Computed values

Ag2HgSnS2Se2 (space group Fmm2) (-1.2% biaxial strain in the (001) plane) was studied in rVV10, where its energy difference ΔE with respect to the unstrained lattice equals 0.888 meV atom⁻¹ and its mean in-plane stress (negative in compression) equals -0.421 GPa.
Mg2 N3 P1 (space group Cmc2<sub>1</sub>) (biaxial ε<sub>∥</sub> = -1%, (100) plane) was studied in PBEsol, where its energy difference ΔE with respect to the unstrained lattice equals 1.992 meV atom⁻¹ and its mean in-plane stress (negative in compression) equals -2.801 GPa.
Al2 N1 P1 (space group Pmc2<sub>1</sub>) (ε = -4.5% along [010], all other strain components zero) was studied in r2SCAN, where its energy difference ΔE with respect to the unstrained lattice equals 22.60 meV atom⁻¹ and its applied uniaxial stress (σ > 0 for tension) equals -10.93 GPa.
Li2HfCl6 (space group R-3) (-3% uniaxial strain along [11-20]) was studied in r2SCAN+rVV10, where its energy difference ΔE with respect to the unstrained lattice equals 3.181 meV atom⁻¹ and its applied uniaxial stress (σ > 0 for tension) equals -1.570 GPa.
rock-salt CaO (biaxial ε<sub>∥</sub> = +1.6%, (111) plane) was studied in r2SCAN, where its energy difference ΔE with respect to the unstrained lattice equals 5.317 meV atom⁻¹ and its mean in-plane stress (negative in compression) equals 3.786 GPa.
Within r2SCAN+rVV10, Cl6 Cs1 In1 Pb1 (space group P312) (uniaxial strain ε = -0.8% along [11-20]) is found to have an energy difference ΔE with respect to the unstrained lattice of 0.023 meV atom⁻¹ and an applied uniaxial stress (σ > 0 for tension) of -0.028 GPa.
ordered PbSe<sub>0.2</sub>Te<sub>0.8</sub> (space group C2/m) (biaxial ε<sub>∥</sub> = +2%, (010) plane) was studied in PBEsol, where its energy difference ΔE with respect to the unstrained lattice equals 6.820 meV atom⁻¹ and its mean in-plane stress (negative in compression) equals 1.638 GPa.
Within PBEsol, Ba2 O6 Se1 Zn1 (space group Fm-3m) ((001) biaxial strain, ε<sub>∥</sub> = +2.4%, ε<sub>⊥</sub> = 0) is found to have an energy difference ΔE with respect to the unstrained lattice of 11.07 meV atom⁻¹ and a mean in-plane stress (negative in compression) of 5.306 GPa.
Within LDA, Cl4 Na1 O1 Ta1 (space group C2) (biaxial ε<sub>∥</sub> = -2.4%, (100) plane) is found to have an energy difference ΔE with respect to the unstrained lattice of 15.00 meV atom⁻¹ and a mean in-plane stress (negative in compression) of -4.955 GPa.
Within r2SCAN+D3(BJ), Hf1 Se6 Sn2 (space group R-3) (uniaxial strain ε = +3.6% along [11-20]) is found to have an energy difference ΔE with respect to the unstrained lattice of 9.156 meV atom⁻¹ and an applied uniaxial stress (σ > 0 for tension) of 3.058 GPa.
Ag2 K1 Sb1 Se4 (space group I-42m) (biaxial ε<sub>∥</sub> = +0.5%, (100) plane) was studied in r2SCAN, where its energy difference ΔE with respect to the unstrained lattice equals 0.039 meV atom⁻¹ and its mean in-plane stress (negative in compression) equals 0.099 GPa.
Within r2SCAN, delafossite CuGaO<sub>2</sub> (space group R-3m) (ε = +1.6% along [0001], all other strain components zero) is found to have an energy difference ΔE with respect to the unstrained lattice of 4.341 meV atom⁻¹ and an applied uniaxial stress (σ > 0 for tension) of 7.850 GPa.
Within PBEsol, Cl2 F1 Rb1 (space group P4/mmm) (uniaxial strain ε = -0.5% along [100]) is found to have an energy difference ΔE with respect to the unstrained lattice of 0.050 meV atom⁻¹ and an applied uniaxial stress (σ > 0 for tension) of -0.120 GPa.
tetragonal SrC<sub>2</sub> (space group I4/mmm) (biaxial ε<sub>∥</sub> = +1.2%, (110) plane) was studied in PBEsol, where its energy difference ΔE with respect to the unstrained lattice equals 1.707 meV atom⁻¹ and its mean in-plane stress (negative in compression) equals 1.762 GPa.
Within PBEsol, Ag8 Cu1 Ni1 (space group Cmmm) (biaxial ε<sub>∥</sub> = -3%, (001) plane) (remark: doubtful) is found to have an energy difference ΔE with respect to the unstrained lattice of 13.65 meV atom⁻¹.
Within r2SCAN+D4+SOC, HgP2 (space group Pna21) (+1.5% uniaxial strain along [001]) is found to have an energy difference ΔE with respect to the unstrained lattice of 1.116 meV atom⁻¹ and an applied uniaxial stress (σ > 0 for tension) of 1.074 GPa.
Within r2SCAN, Pb3 S4 Sn1 (space group C2/m) (biaxial ε<sub>∥</sub> = +0.75%, (001) plane) is found to have an energy difference ΔE with respect to the unstrained lattice of 0.997 meV atom⁻¹ and a mean in-plane stress (negative in compression) of 0.811 GPa.
Ga1 Ni1 Ta1 (space group F-43m) ((001) biaxial strain, ε<sub>∥</sub> = +2%, ε<sub>⊥</sub> = 0) was studied in optB88-vdW, where its energy difference ΔE with respect to the unstrained lattice equals 14.32 meV atom⁻¹ and its mean in-plane stress (negative in compression) equals 7.012 GPa.
Si3GeSn2 (space group I-4m2) (+2% biaxial strain in the (001) plane) was studied in PBEsol, where its energy difference ΔE with respect to the unstrained lattice equals 6.439 meV atom⁻¹ and its mean in-plane stress (negative in compression) equals 2.050 GPa.
body-centered tetragonal ZnO (uniaxial strain ε = +0.8% along [001]) was studied in PET-OMAD-S (machine-learned potential), where its energy difference ΔE with respect to the unstrained lattice equals 0.289 meV atom⁻¹ and its applied uniaxial stress (σ > 0 for tension) equals 0.960 GPa.
Within PET-OMAD-S (machine-learned potential), ordered CaS<sub>0.25</sub>Se<sub>0.75</sub> (space group Cmmm) (biaxial ε<sub>∥</sub> = -3.6%, (001) plane) is found to have an energy difference ΔE with respect to the unstrained lattice of 23.13 meV atom⁻¹ and a mean in-plane stress (negative in compression) of -4.445 GPa.
Within vdW-DF3-opt2, ordered BeS<sub>0.5</sub>Se<sub>0.5</sub> (space group P-4m2) ((100) biaxial strain, ε<sub>∥</sub> = +2%, ε<sub>⊥</sub> = 0) is found to have an energy difference ΔE with respect to the unstrained lattice of 7.499 meV atom⁻¹ and a mean in-plane stress (negative in compression) of 4.000 GPa.
Within vdW-DF-cx, As1 Br1 Sr2 (space group R-3m) ((0001) biaxial strain, ε<sub>∥</sub> = +3.6%, ε<sub>⊥</sub> = 0) is found to have an energy difference ΔE with respect to the unstrained lattice of 19.08 meV atom⁻¹ and a mean in-plane stress (negative in compression) of 2.520 GPa.
Mg2 O4 Ti1 (space group P-3m1) (under +4.5% shear between [1-100] and [0001]) was studied in rigid-ion Morse (force field), where its energy difference ΔE with respect to the unstrained lattice equals 3.543 meV atom⁻¹ and its shear stress σ<sub>s</sub> equals 2.169 GPa.